DFT results

At the transition-state theory on PBEsol level, a single Mn adatom at a close-packed step of V(110) (remark: the same calculation in r2SCAN+rVV10 missed its lab check on barriers; functionals disagree on its spin; the prefactor is assumed, and may be tenfold off) shows a rate constant k(25 °C) per path for descent of the step by the exchange mechanism of 1.8e+09 s⁻¹, a rate constant k(100 °C) per path for descent of the step by the exchange mechanism of 7.6e+09 s⁻¹, a rate constant k(250 °C) per path for descent of the step by the exchange mechanism of 3.9e+10 s⁻¹ and a rate constant k(400 °C) per path for descent of the step by the exchange mechanism of 9.5e+10 s⁻¹.